LiIr2Sn2Ge2 (R-3m, no. 166) was studied in r2SCAN, where its formation enthalpy equals -0.2 eV per atom.
Within the study of doping limits (r2SCAN+rVV10, against HSE06's band edges), CuInTe2 (Pmc21) is found to have a p-type Fermi level limit above Ev of -0.30 eV and an n-type Fermi-level limit below EC of 0.25 eV.
Within r2SCAN, the Mn3FeCo4 (100) surface (P4/mmm, no. 123) is found to have an E_surf of 2.4 J m-2.
The (11-20) surface of Fe4CoGa2 (R-3m) was studied in r2SCAN, where its E_surf equals 1.9 J m-2.
Within r2SCAN, Hf3BN (R-3m, no. 166) is found to have a formation enthalpy of -1.1 eV per atom.
Within r2SCAN+rVV10, the LiSr4AgAs2Te2 (021) surface (Pmmn, no. 59) is found to have an ionization energy of 3.5 eV.
Within r2SCAN+rVV10, the YAgTe2 (102) surface (P-42_1m, no. 113) is found to have an E_surf of 0.6 J m-2.
MnInO3 (P63cm) was studied in r2SCAN, where its modulus of rigidity (G) equals 70 GPa and its Young's modulus equals 186 GPa.
ScAl3O6 (R3, no. 146) was studied in HSE06, where its mean atomic volume equals 9 Å³/atom.
Within r2SCAN, the (0001) surface of FePd3 (P-3m1) is found to have an E_surf of 1.2 J m-2.
Within r2SCAN, the B2 YPd (110) surface is found to have an E_surf of 1.1 J m-2.
Within r2SCAN+U, scaled to measurement, Mg3TeO6 (Pna2_1, no. 33) is found to have a Mn²⁺ emission energy (r2SCAN+U) of 1.59 eV.
the Ba2NI (0001) surface (R-3m, no. 166) was studied in r2SCAN+rVV10, where its ionization energy equals 5.2 eV.
1T-Ta2CS2 was studied in r2SCAN+rVV10, where its magnetic moment per atom equals 0.0 μB/atom.
Within r2SCAN, YNi3Al4O12 (Im-3, no. 204) is found to have a K0 of 237 GPa.
Within HSE06 (on a learned potential's structures, which DFT didn't relax again where its forces were small, with any size correction from that potential's own relaxations, and in HSE06's lattice), SrO2 (I4/mmm, no. 139) (ion: Cu, by: interstitial, directions: 1) (remark: here with no correction for the supercell's size) is found to have a copper interstitial migration energy along the most favorable pathway (HSE06) of 0.03 eV.
Within r2SCAN, the Cs3Sc8S12 (001) surface (P2/m, no. 10) is found to have an E_surf of 0.3 J m-2.
Within the study of a defect in HSE06 (with r2SCAN+rVV10's lattice and size correction), Se vacancy in As2Se3 (Pna21) is found to have a defect acceptor charge transition level (CTL) relative to EV from the HSE06 hybrid functional of 2.00 eV and an energy distance from the anion vacancy's deepest charge transition level to the closer band edge with the HSE06 hybrid functional of 0.28 eV.
Within r2SCANh, Cu16TcB15S32 (P-4, no. 81) is found to have a calculated fundamental gap including spin–orbit effects of 1.61 eV, a density of 4.17 g/cm3 and a formation energy with respect to competing phases of 23 meV atom⁻¹.
BaTaN2 (P2_1/m, no. 11) was studied in r2SCAN+rVV10, where its formation enthalpy equals -1.3 eV per atom.
Within r2SCAN, RhIr (P-6m2, no. 187) (ISPIN = 1) is found to have a density of 17.50 g/cm3, a cohesive energy of 6.24 eV per atom and a Fermi-level density of states of 1.346 per eV per atom.
chalcopyrite CuGaS2 (I-42d, no. 122) was studied in HSE06, where its calculated band gap equals 2.1 eV. Experiment gives it a band gap of 2.43 eV (chalcopyrite, direct).
Within r2SCAN, Zr3Ni (Cmcm, no. 63) is found to have a formation enthalpy of -0.1 eV per atom.
LaY2AuO6 (P-1, no. 2) was studied in r2SCAN, where its modulus of rigidity (G) equals 60 GPa and its Young's modulus equals 156 GPa.